DFT results

crystal & case & functional & remark & result \\
\hline
O-deficient site (V_O) with 2 F added, close to the a-HfO2/a-InGa3Zn2O8 interface & 5.8 Å from interface 1 on the amorphous HfO2 side & DFT-HSE06 & one site in one model; a lower structure may be missing; not checked against measurements & ΔE of the passivation reaction with F2 molecules as reference, EF = midgap of a-InGa3Zn2O8 (ΔE < 0 exothermic) -4.52 eV; energy of the passivation reaction with 2 HF that releases H2 (negative = exothermic), EF at midgap of amorphous InGa3Zn2O8 1.29 eV \\
an O vacancy with added 2 F near the interface of amorphous SiO2 on amorphous InGaZnO4 & 0.3 Å into the amorphous SiO2 from interface 1 & HISS & one site in one model; a nearby site is lower; a lower state of another sort isn't counted; not checked against measurements & ΔE of the passivation reaction with F2 molecules as reference, EF = midgap of a-InGaZnO4 (ΔE < 0 exothermic) -5.66 eV; energy of the passivation reaction with 2 HF that releases H2 (negative = exothermic), EF at midgap of amorphous InGaZnO4 0.42 eV \\